| crystal | space group | theory | result |
|---|---|---|---|
| Ti3BBi | P63/mmc, #194 | r2SCAN | V_zz(Ti) 7.02 ×10²¹ V/m²; η of the EFG at Ti 0.72; absolute value of eQV_zz/h at the titanium nucleus 41.9 MHz; highest NQR transition frequency for Ti 8.49 MHz; V_zz(B) 0.75 ×10²¹ V/m²; η of the EFG at B 0.00 |
| Hg(HF2)2 | Fddd, #70 | r2SCAN | V_zz(H) 0.84 ×10²¹ V/m²; η of the EFG at H 0.00; absolute value of eQV_zz/h at the hydrogen nucleus 0.058 MHz; highest NQR transition frequency for H 0.043 MHz; V_zz(F) 10.6 ×10²¹ V/m²; η of the EFG at F 0.94 |
| YCdInS4 | Imma, #74 | r2SCAN | V_zz(Y) 2.31 ×10²¹ V/m²; η of the EFG at Y 0.40; V_zz(Cd) -0.176 ×10²¹ V/m²; η of the EFG at Cd 0.82; V_zz(In) -1.49 ×10²¹ V/m²; η of the EFG at In 0.32 |
| Au7As | Fm-3m, #225 | r2SCAN | V_zz(As) 0.00 ×10²¹ V/m² |